Calculated properties

BaIn2O4 [R-3m] by rev-vdW-DF2 → shear modulus (Hill average) 26.50 GPa, Young's modulus (Hill average) 72.43 GPa, elastic constant C11 103.2 GPa, elastic constant C12 69.24 GPa, elastic constant C13 80.46 GPa, elastic constant C33 185.7 GPa
rhombohedral Hg7S5SeTe [R3m] by PET-OMat-S (machine-learned potential) → shear modulus (Hill average) 14.50 GPa, Young's modulus (Hill average) 39.18 GPa, elastic constant C11 62.55 GPa, elastic constant C12 35.67 GPa, elastic constant C13 30.55 GPa, elastic constant C33 77.47 GPa
trigonal LaMnSbO6 [P312] by DFT (PBEsol) → shear modulus (Hill average) 57.35 GPa, Young's modulus (Hill average) 152.5 GPa, elastic constant C11 262.4 GPa, elastic constant C12 131.3 GPa, elastic constant C13 101.8 GPa, elastic constant C33 181.9 GPa
orthorhombic Fr4CuBr3 [Cmmm] by PET-MAD-S 1.6+D3(BJ) (machine-learned potential) (remark: doubtful: it relaxed to a cell whose proportions differ from the given one's by over 8%) → shear modulus (Hill average) 3.89 GPa, Young's modulus (Hill average) 10.59 GPa, Poisson's ratio (Hill average) 0.361, longitudinal speed of sound in a polycrystal 1.852 km/s, transverse speed of sound in a polycrystal 0.864 km/s, elastic Debye temperature 79.89 K
cubic LaMn2 [Fd-3m], in the unit cell of LaAl2 by SevenNet-l3i5 (machine-learned potential) → shear modulus (Hill average) 3.49 GPa, Young's modulus (Hill average) 10.08 GPa, elastic constant C11 32.03 GPa, elastic constant C12 30.31 GPa, elastic constant C44 7.96 GPa, Poisson's ratio (Hill average) 0.446
MnOsSi2 [P21] by PET-OMat-S (machine-learned potential) → shear modulus (Hill average) 101.3 GPa, Young's modulus (Hill average) 257.3 GPa, Poisson's ratio (Hill average) 0.269, longitudinal speed of sound in a polycrystal 5.701 km/s, transverse speed of sound in a polycrystal 3.204 km/s, elastic Debye temperature 455.3 K
TiWPt2Si2 [P21/m] by PET-OMat-S (machine-learned potential) → shear modulus (Hill average) 83.92 GPa, Young's modulus (Hill average) 222.6 GPa, Poisson's ratio (Hill average) 0.326, longitudinal speed of sound in a polycrystal 5.064 km/s, transverse speed of sound in a polycrystal 2.572 km/s, elastic Debye temperature 349.6 K
rhombohedral CeMgPO [R-3m] by MACE-MPA-0 (machine-learned potential) → shear modulus (Hill average) 46.57 GPa, Young's modulus (Hill average) 117.0 GPa, elastic constant C11 129.1 GPa, elastic constant C12 50.21 GPa, elastic constant C13 53.25 GPa, elastic constant C33 148.7 GPa
NbRu2CoAl2 [Pmma] by SevenNet-0 (machine-learned potential) → shear modulus (Hill average) 52.89 GPa, Young's modulus (Hill average) 146.8 GPa, Poisson's ratio (Hill average) 0.388, longitudinal speed of sound in a polycrystal 5.979 km/s, transverse speed of sound in a polycrystal 2.555 km/s, elastic Debye temperature 357.3 K
orthorhombic KBa2BiO5 [Immm] by SG4 → shear modulus (Hill average) 26.07 GPa, Young's modulus (Hill average) 69.95 GPa, Poisson's ratio (Hill average) 0.342, longitudinal speed of sound in a polycrystal 4.260 km/s, transverse speed of sound in a polycrystal 2.089 km/s
cubic ScAg4Sn [F-43m] by SevenNet-0 (machine-learned potential) → shear modulus (Hill average) 20.27 GPa, Young's modulus (Hill average) 56.22 GPa, elastic constant C11 101.5 GPa, elastic constant C12 73.23 GPa, elastic constant C44 25.82 GPa, Poisson's ratio (Hill average) 0.387
tetragonal MgY2Ni4Ge3 [P-4m2] by PET-OMat-S (machine-learned potential) → shear modulus (Hill average) 34.44 GPa, Young's modulus (Hill average) 93.48 GPa, elastic constant C11 149.6 GPa, elastic constant C12 74.47 GPa, elastic constant C13 99.42 GPa, elastic constant C33 138.4 GPa